cubic Ti2WPt [#225] was studied in EAM (force field) (remark: without LO-TO splitting), where its top zone-centre optical mode equals 230 1/cm.

cubic NiGaAl [#216] was studied in DFT (r2SCAN) (remark: without LO-TO splitting), where its top zone-centre optical mode equals 289 1/cm.

monoclinic C3IN [#11] was studied in BEEF-vdW (remark: without LO-TO splitting), where its top zone-centre optical mode equals 2256 1/cm.

trigonal InAl3N4 [#156] (uniaxial [0001] strain of +2%) was studied in DFT (PBEsol) (remark: without LO-TO splitting), where its top zone-centre optical mode equals 790 1/cm.

Within SevenNet-0 (machine-learned potential), cubic MgHfAu2 [#225] (remark: without LO-TO splitting) is found to have a top zone-centre optical mode of 195 1/cm.

FeNi5 [P4/mmm] was studied in DFT (r2SCAN) (remark: without LO-TO splitting), where its top zone-centre optical mode equals 295 1/cm.

LiZrBi [P4/nmm] (on the lattice of ScZrBi) was studied in DFT (PBEsol) (remark: without LO-TO splitting), where its top zone-centre optical mode equals 252 1/cm.

Within PET-OMat-S (machine-learned potential), monoclinic CaC2N2Se2 [#15] (remark: without LO-TO splitting) is found to have a top zone-centre optical mode of 2051 1/cm.

Within hybrid DFT (HSE06), hexagonal Ti3Ru2CoAl3 [#189] (remark: without LO-TO splitting) is found to have a top zone-centre optical mode of 381 1/cm.

rhombohedral RbTlO [#160] was studied in MACE-MPA-0 (machine-learned potential) (remark: without LO-TO splitting), where its top zone-centre optical mode equals 302 1/cm.

Within DFT (PBEsol), Ga2AlBP4 [Amm2] (-4.5% uniaxial strain along [010]) (remark: without LO-TO splitting) is found to have a top zone-centre optical mode of 653 1/cm.

Within SG4, tetragonal TlPO4 [#82] (remark: without LO-TO splitting) is found to have a top zone-centre optical mode of 973 1/cm.